Computed values

Within rev-vdW-DF2, OH/Pt(111), clean surface (0.94 intact molecules per nm²) is found to have a shortest bond from adsorbate O to surface Pt of 2.15 Å.